First-principles data

Q: What does TPSS give for TiCo7 (Fm-3m) (remark: doubtful)?
A: The net moment is 1.21 μB per atom.

Q: What does r2SCAN give for CrZn6Ga6 (C2/m)?
A: The net moment is 0.25 μB per atom.

Task: estimate the TASK result for NiMn2S4 (C2/m) (remark: not the ground state; doubtful).
Answer: net moment 0.82 μB per atom

Task: estimate the rMS-RPBEl result for SnCo3Mn2 (P-3m1) (cell parameters taken from Mn2Co3Ge).
Answer: net moment 1.50 μB per atom

Q: What does r2SCAN+rVV10 give for FeLa2LiO6 (R-3) (remark: not the ground state)?
A: The net moment is 0.30 μB per atom.

Q: What does r2SCAN give for NiCuPt10 (P2/m) (remark: doubtful)?
A: The net moment is 0.17 μB per atom.

Task: estimate the r2SCAN+rVV10 result for Co5Ru4 (I4/mmm).
Answer: net moment 1.35 μB per atom

Q: What does HSE06 give for MnVSrP2 (I-4m2) (remark: doubtful)?
A: The net moment is 0.40 μB per atom.

Q: What does PBEsol+U give for BiNi2SbO8 (Immm) (cell parameters taken from Fe2BiSbO8)?
A: The net moment is 0.00 μB per atom.

Q: What does PBEsol give for alpha-manganous sulfate ([010], [100] shear strain component = +1.5%)?
A: The net moment is 0.83 μB per atom.

Q: What does rMS-RPBEl give for CrPd3 (I4/mmm) (-2.4% biaxial strain in the (001) plane, other dimensions held)?
A: The net moment is 0.78 μB per atom.

Task: estimate the r2SCAN result for Ni5S (P-1) (cell parameters taken from Pd5S) (remark: doubtful: the cells may differ in a second way, such as a distortion that only some of them made, so their differences needn't come from the stated change).
Answer: net moment 0.61 μB per atom

Q: What does TM give for manganese monotelluride (P63/mmc) (remark: not the ground state)?
A: The net moment is 2.05 μB per atom.

Task: estimate the PBEsol+SOC result for Ni2MnAlC (P4/mmm).
Answer: net moment 0.04 μB per atom

Q: What does PBEsol give for AlCoPt (P63/mmc)?
A: The net moment is 0.27 μB per atom.

Q: What does LAK give for LaFeO3 (Imma)?
A: The net moment is 1.00 μB per atom.
Experimentally, LaFeO3 (orthorhombic perovskite, Pnma) has a saturation moment per atom of 0.0088 μB (single crystal, in a saturating field, weak ferromagnetic moment of canted antiferromagnet, bulk).

Task: estimate the r2SCAN result for AlFe5V4 (P4/mmm) (remark: doubtful: the cells may be in different spin or electronic states, so their differences needn't come from the stated change).
Answer: net moment 0.28 μB per atom

Task: estimate the LDA result for Mn2CP2O2 (C2/m).
Answer: net moment 0.00 μB per atom

Task: estimate the r2SCAN result for GdYIn2Al4 (P4/mmm).
Answer: net moment 0.89 μB per atom

Q: What does PBEsol give for FeRh2S4 (P-1)?
A: The net moment is 0.00 μB per atom.

Q: What does r2SCAN give for InTlIr4U4 (P4/m)?
A: The net moment is 0.78 μB per atom.

Task: estimate the optPBE-vdW result for SnGd3N (Pm-3m).
Answer: net moment 4.21 μB per atom

Q: What does N12 give for Cu3Ni6Ru4Co2 (C2/m) (uniaxial strain ∥ [010]: -2.25%, transverse dimensions constant)?
A: The net moment is 0.10 μB per atom.

Q: What does rVV10 give for C14H12CoN2O10 (P-1) (at 4 GPa) (remark: doubtful: it relaxed to a cell whose proportions differ from the given one's by over 8%)?
A: The net moment is 0.01 μB per atom.